{"compound": "rhombohedral AlGa₄InP₆", "space_group": "R3", "system": "+2% biaxial strain in the (0001) plane", "method": "GFN1-xTB (tight binding)", "mean atomic volume [Å3/atom]": 23}
{"compound": "cubic AuCs", "space_group": "Pm-3m", "system": "-2.25% uniaxial strain along [111], other dimensions held", "method": "PBE", "direction-averaged hole mass mh (harmonic mean) [m_0]": 0.207, "E(ε) − E(0) [meV atom⁻¹]": 1.803, "uniaxial stress (tension positive) [GPa]": -0.492}
{"compound": "WCu₂S₂Se₂", "system": "nanosheet, +0.8% biaxial strain in its plane", "method": "PBE", "direction-averaged hole mass mh (harmonic mean) [m_0]": 0.531}
{"compound": "tetragonal Zn₃AuMn₄", "space_group": "P4/mmm", "system": "-1% uniaxial strain along [100]", "method": "LDA (VWN)", "magnetic moment [μB per atom]": 1.7}
{"compound": "trigonal Co₈MoNbTa₂", "space_group": "P3m1", "system": "-1.6% uniaxial strain along [0001]", "method": "PET-OMat-S (machine-learned potential)", "mean atomic volume [Å3/atom]": 12}
{"compound": "monoclinic ZnCd₂MgO₄", "space_group": "Cm", "method": "PBEsol", "crystal density [g/cm³]": 5.621, "average distance from each atom to its closest neighbor [Å]": 2.021, "lattice parameter along the a axis [Å]": 12.69, "unit-cell parameter b [Å]": 3.394, "lattice parameter c [Å]": 5.849, "cell angle beta (conventional cell) [deg]": 117.4}
{"compound": "Fe5Co2Ni3", "space_group": "P2/m", "system": "+1% uniaxial strain along [010]", "method": "PBE", "magnetic moment [μB per atom]": 1.8}
{"compound": "rhombohedral Gd₂SeP", "space_group": "R-3m", "method": "r2SCAN", "⟨vF⟩ [10⁵ m/s]": 6.288, "highest spin magnetic moment among all atomic sites [μB]": 6.810}